First-principles data

RPBE//rev-vdW-DF2 gives the reaction [CH3][N]1[SiH]2[N]([CH3])[C]12[CH3]* → cyclo[C(CH3)N(CH3)SiHN(CH3)]* on Ir(111) (remark: it probably has a faster way to split; further bonds break past the saddle) an Ea,app (from the gas-phase reactant) of -1.66 eV.
r2SCAN+rVV10//rev-vdW-DF2 gives N2H4(ad) → NH2NH(ad) + H(ad) on Cp/Mo(110) (Cp precoverage 2.3 × 10¹⁴ cm⁻²) (1.75 nm² cell) (remark: the same calculation in rev-vdW-DF2 missed its lab check on clean surfaces' barriers; the barrier may be too high, as the path starts above the reactants' lowest state; any barrier to entering the layer is left out) an Ea,app (from the gas-phase reactant) of -0.77 eV.
RPBE//rev-vdW-DF2 gives scission of chemisorbed SiFI3 into adsorbed SiFI2 and adsorbed I on CsCl-type RuSi(110) with Ru/Si termination (remark: the saddle is mainly another motion than the bond's breaking) an Ea,app (from the gas-phase reactant) of 0.44 eV.
r2SCAN+rVV10//rev-vdW-DF2 gives the reaction SiH3Cl* → SiH2Cl* + H* on Si-terminated C54-TiSi2(111) precovered with 10.3 Cl per nm² (1.36 nm² cell) (remark: the same calculation in rev-vdW-DF2 missed its lab check on clean surfaces' barriers; the layer has a lower arrangement that the search missed; the surface itself rearranges; counts from the reactant's rearranged layer; the top may be too high, as its layer is in a higher form than the reactant's; may include a further rebuilding of the surface) an Ea,app (from the gas-phase reactant) of 1.10 eV.
RPBE//rev-vdW-DF2 predicts that the bond scission step SiI3N(C(CH3)(NCH3))(CH3)* → SiI2N(C(CH3)(NCH3))(CH3)* + I* on the Si termination of NiSi2(111) has an Ea,app (from the gas-phase reactant) of 1.08 eV.
r2SCAN+rVV10//rev-vdW-DF2 gives H transfer to the surface (SiH4* → SiH3* + H*) on the Si-terminated (112) slab of tetragonal MoSi2 with a preadsorbed F layer of 14.5 atoms nm⁻² (1.24 nm² cell) (remark: the same calculation in rev-vdW-DF2 missed its lab check on clean surfaces' barriers; the layer has a lower arrangement that the search missed; the barrier may be too high, as the path starts above the reactants' lowest state; the saddle has no imaginary mode on a rigid slab; the surface itself rearranges; the layer rearranges into a higher form than its reference, and a lower one may exist; may include a further rebuilding of the surface) an Ea,app (from the gas-phase reactant) of 0.66 eV and a ΔETS relative to the clean surface (gas-phase reference for both) of 0.50 eV.
r2SCAN+rVV10//rev-vdW-DF2 gives the reaction RuCp2* → Ru(cyclo[CCHCHCHCH])(Cp)* + H* on Ru(0001) precovered with 10.1 O per nm² (1.59 nm² cell) (remark: the same calculation in rev-vdW-DF2 missed its lab check on clean surfaces' barriers; the barrier may be too low, as DFT didn't follow the whole path; any barrier to entering the layer is left out; the top lies below the separated reactants or products) an Ea,app (from the gas-phase reactant) of -1.00 eV.
RPBE//rev-vdW-DF2 predicts that the dissociation of adsorbed CH3CH(CH3)OH into adsorbed CH3CH(CH3)O and H on CO-precovered Rh(111) (9.9 CO per nm²) (1.01 nm² cell) has an Ea,app (from the gas-phase reactant) of 2.51 eV and a ΔETS relative to the clean surface (gas-phase reference for both) of 1.49 eV.